Calculated properties

formula & case & functional & remark & C_Q(¹¹⁵In) [MHz] & asymmetry parameter η & net spin within the atom's Voronoi cell [electrons] & net s-electron spin within the atom's projector augmented-wave sphere [electrons] & net p-electron spin within the atom's projector augmented-wave sphere [electrons] \\
\hline
bixbyite indium(III) oxide & pair made of a C substitutional on O and a Ga substitutional on In, charge +3, spin 1/2, on the In site with 6 O at a mean 2.19 Å, about C1 symmetry, nucleus: In with 5 O at 2.08 to 2.29 Å, 6.24 Å from the atom with the most spin & HSE & probably depends on the cell's size & 219 & 0.78 & 0.012 & 0.009 & 0.002 \\